monoclinic zirconium oxide, Oᵢ-Ti_Zr, charge +1, spin 1/2, about C1 symmetry, nucleus: Ti with 7 O at 1.87 to 2.35 Å, part of the defect, 2.98 Å from the atom with the most spin; HSE; site spin magnetisation (Voronoi-cell integration) -0.006 electrons; N_p↑ − N_p↓ in the atom's PAW sphere -0.001 electrons; N_d↑ − N_d↓ in the atom's PAW sphere -0.007 electrons
a regular Si-Si bond near the interface of SiO2 on Si(001) (model 2), 1.9 Å into the Si from interface 1, total charge 0, reaction: Si-Si + NH3 → Si-NH2 + H-Si; RPBE (remark: one path at one site in one model; an end point may not be fully relaxed; the path dips below its start; not checked against measurements); ΔE_rxn 0.13 eV
decomposition step of surface-bound cyclic CCCHCHCH to cyclic CCCCHCH plus adsorbed H on Si/Ti-terminated Ti₅Si₃(0001); rev-vdW-DF2 (remark: this method missed its lab check; the program warned about an electronic state); activation barrier relative to the adsorbed reactant 1.29 eV
indium(III) phosphide (InP), V_P-N_P, charge 0, spin 1/2, about C1 symmetry, nucleus: In with 4 P at 2.56 to 2.57 Å, 4.27 Å from the atom with the most spin; PBEsol on HSE06 geometries (remark: this charge is never the stable one); site spin magnetisation (Voronoi-cell integration) 0.013 electrons
(1̄11) facet of monoclinic HfO₂ hydroxylated to 2.3 terminal and 2.3 bridging OH sites per nm², band of the Hf-O stretch of O bonded to Hf and Mo (mixed with the antisymmetric Hf-O stretch of O bonded to three Hf and Mo; the higher in wavenumber of 2 such; 2 modes per cell) at the reacting site after the step O-H* + O-MoO2Cl* → (O)2MoO2* + HCl (earlier: MoO2Cl2 binds at O-H and loses Cl as HCl), 1.3 nm² surface cell; r2SCAN+rVV10 (remark: not checked against measurements; other bonds also changed, which the equation doesn't show; the product may have lower forms; less sure, as it couples to atoms that were held); IR intensity per cell with the field normal to the surface 19 km/mol
titanium-doped wurtzite ZnO (4.17% of the cation sites) with 4.17% compensating cation vacancies, zero stress, one Zn₄₄Ti₂O₄₈ SQS supercell, coherent switching path through the planar layered-hexagonal structure; r2SCAN+rVV10 (remark: not checked against measurements); ΔE_sw (switching barrier) 68.1 meV per formula unit; E_reversed − E_initial (dopants fixed in place) 0.0 meV per formula unit; half of the polarisation reversal 2P_s along the c-axis 84.0 μC cm⁻²
initially bare anatase TiO₂(001) surface at an adsorbed HCl coverage of 0.8 nm⁻², 1.28 nm² supercell; r2SCAN+rVV10 (remark: a rebuilt layer, which a real surface needn't reach; from a provisional projection; the starting surface has a lower form); initial-state average ICOHP of the back bonds to Ti left unbroken, for surface O that gains 1 added H neighbours -7.91 eV; average O-Ti back-bond ICOHP after surface modification (unbroken bonds, surface O with 1 added H) -7.18 eV
gallium(III) nitride (GaN), V_Ga-Si_Ga, charge -1, C1 symmetry, local vibrational mode: the 6th highest of 6 found about its light atoms, in a phonon gap; r²SCAN (remark: its lab check passed, but had no case like this; the defect has a further local mode, which wasn't calculated); isotopic shift Δν in the harmonic approximation (³⁰Si relative to ²⁸Si at the Si atom of the defect) -6.2 cm^-1
unimolecular dissociation pathway Co(OAc)₃⁻ → OAc⁻ + Co(OAc)₂ in vacuum; ωB97M-V//ωB97X-D3(BJ) (remark: not checked against measurements); dissociation energy D_0 2.19 eV
Al₂O₃(11̄02) (α phase, clean surface), ordered monolayer of the sulfonic acid C6H6O3S (R-SO3H → RSO3* + H*, R = phenyl, H* on a surface anion), coverage 4.11 molecules nm⁻², 2 per surface cell; rev-vdW-DF2 (remark: not checked against measurements); energy of reaction per attached molecule starting from the unfunctionalised substrate and the gas (negative if downhill) -3.62 eV; areal reaction energy ΔE/A (uncoated surface and gas as reference, ΔE < 0 favorable) -14.9 eV/nm²
unmodified palladium (111), ordered monolayer of the carboxylic acid C7H6O2 (R-COOH → RCOO* + ½ H2, R = phenyl), coverage 5.09 molecules nm⁻², 2 per surface cell; rev-vdW-DF2 (remark: this kind of calculation missed its lab check; r2SCAN+rVV10's magnetism here may be an artefact; such tilts were far too large; without spin, though the layer may be magnetic); average chain tilt angle with respect to the surface normal 4 deg
gaseous CoHCl2I; ωB97X-D3(BJ) (remark: spin-contaminated; a species has a lower, rearranged form); dipole moment 1.36 D
amorphous GaZnO_x (Ga/Zn = 1/5), Ga atom (with a share of the trapped electrons; neighbours O at 1.91, 1.93 and 1.94 Å; nearest metal Zn at 2.54 Å; 1.44 Å from the defect) at an O vacancy with one H 2.1 Å away (charge -1; as H on metal; the missing O was bonded to 1 Ga and 2 Zn; the metals nearest to the vacant site are Ga at 1.4 Å, Zn at 1.7 Å, Zn at 1.7 Å, Zn at 2.9 Å and Ga at 3.2 Å); r²SCAN (remark: not checked against measurements; a learned potential made the glass; metals trap two of the electrons, and in HSE06 such forms are almost never as stable as charge +1; without the cell's charged background, about 0.2 eV higher per unit of positive charge; with the core hole its sign may differ); Ga 1s binding energy shift without final-state effects, relative to the Ga average in the defect-free film 0.16 eV; Ga 1s binding energy shift in the initial-state approximation, relative to the same atom without the defect 0.27 eV
polar orthorhombic (Pca21) Hf0.5Zr0.5O2 with N on 1.56% of the anion sites and F on 1.56% of the anion sites, stress-free, one quasi-random Hf16Zr16O62NF cell, lowest unconstrained path found for polarization reversal in 32 formula units; HSE06 on r2SCAN+rVV10 geometries; calculated band gap (at the transition state) 5.23 eV
breaking of the Sn-O bond in a cluster model of SnO₂, SnF₃-OSn(OH)₃, on reaction with HF₂⁻ in the aqueous phase, 3 added explicit waters, c(etchant) = 1 mol/L, via initial addition of the new group to the metal; r2SCAN-D4/SMD//B3LYP-D4 (remark: this method missed its lab check; the change with temperature is unreliable; the metal has fewer neighbors than in many solids, so may react far more easily than its film; the metal may hold too few waters; ωB97M-V's barriers on metals are below measured ones; forms with a further bridge, which can be much lower, were left out); decadic logarithm of the Eyring–Polanyi rate per bond in s⁻¹ at 80 °C with etchant at 1 mol dm⁻³ 1.0
surface reaction SiH₂I₂* → SiH₂I* + I* on the (100) face of δ-Ni₂Si (lattice axes ordered b < a < c) with Ni termination and 22.9 preadsorbed Ni per nm², supercell area of 1.05 nm²; rev-vdW-DF2 (remark: the saddle is mainly another motion than the bond's breaking; further bonds break past the saddle); Si-I separation at the saddle point for the dissociating bond 2.57 Å; imaginary frequency of the transition state (magnitude, rigid slab) 81 cm^-1; Bader charge on the adsorbate in the transition state (net) 0.12 e; ZPE correction to the forward barrier -0.05 eV